Calculated properties

Q: What does r²SCAN+rVV10 give for rutile TiO2 with 2 Sr for Ti and 2 O vacancies in 8 formula units (lowest arrangement found, stress-free, space group P1, the ideal rutile cell's axes a ≤ b) (remark: this method missed its lab check; the rutile cell is probably only metastable; the rutile cell is partly reconstructed; functionals give different forms of the rutile cell; undoped rutile TiO2 comes out much too soft)?
A: The soft-mode share of the c-axis lattice permittivity is 0.13.